First-principles data

Calculations on Cl13Li4Mg3Na3 (P63, No. 173) with r2SCAN yield a minimum principal strain per unit electric field along the polar axis of -6.5 pC/N, a largest squared coupling factor of the thickness-shear mode of 6.0 %, a largest thin-film transverse piezoelectric coefficient e31,f of 0.22 C m⁻² and a highest thin-film figure of merit for energy harvesting (e31,f²/ε) of 1.1 GPa.

With r2SCAN, we obtain for Cl13Li4Na3Zn3 (P63, No. 173) a minimum principal strain per unit electric field along the polar axis of -5.0 pC/N, a largest squared coupling factor of the thickness-shear mode of 4.0 %, a largest thin-film transverse piezoelectric coefficient e31,f of 0.18 C m⁻² and a highest thin-film figure of merit for energy harvesting (e31,f²/ε) of 0.7 GPa.

With LDA, we obtain for wurtzite ZnSe (P63mc) a minimum principal strain per unit electric field along the polar axis of -0.7 pC/N, a largest squared coupling factor of the thickness-shear mode of 0.1 %, a largest thin-film transverse piezoelectric coefficient e31,f of 0.10 C m⁻² and a highest thin-film figure of merit for energy harvesting (e31,f²/ε) of 0.1 GPa.